DFT results

silver bichromate (space group P-1, No. 2), (10-1)-oriented surface, O-terminated, with O and CrO beneath by r²SCAN => calculated surface bandgap E_g 1.46 eV
baddeleyite-type hafnium dioxide, Lu-for-Hf substitution adjacent to interstitial Li by HSE06 => E_bind (Lu_Hf^{0} + Li_i^{+1} → (Lu_Hf–Li_i)^{+1}, isolated defects minus complex) 0.07 eV, E_bind (Lu_Hf^{-1} + Li_i^{+1} → (Lu_Hf–Li_i)^{0}, isolated defects minus complex) 0.29 eV
olivine-type calcium orthogermanate, interstitial H by r2SCAN with HSE06 band edges => N_unpaired (q = +1) 0.00, N_unpaired (q = 0) 1, N_unpaired (q = -1) 0.00
Fe2SiV (space group Fm-3m, No. 225), (110)-oriented surface, Fe2SiV-terminated, with Fe2SiV beneath by r²SCAN => displacement of surface iron atoms away from the middle of the slab 0.03 Å, displacement of surface silicon atoms away from the middle of the slab 0.00 Å, displacement of surface vanadium atoms away from the middle of the slab -0.06 Å
Ga4AlSb5 (space group R3m), neutral Sb vacancy, site 3a at 0 0 0.65, Sb-rich by r2SCAN+rVV10 (remark: ends as Ga on Sb's site beside a vacancy of Ga) => formation energy 2.89 eV
Er3LaS6 (space group P21/m, No. 11), (100)-oriented surface, S-terminated, with Er, S and S beneath, from the bulk band edges by HSE06 (remark: 4f levels left out) => ionization potential 5.73 eV
Ag2MgSnSe4 (space group I-4), (112) surface, ending in Se (out of 4 Se) over Ag2MgSn, from the bulk band edges by HSE06 => conduction band minimum below the vacuum level 5.70 eV
S3TaTl (space group Pnma, No. 62), (100)-oriented surface, terminated by Tl (out of TlS), with S, half a layer of S, Ta, TlS, S (out of TlS) and Ta beneath, from the bulk band edges by r²SCAN => conduction band minimum below the vacuum level 3.80 eV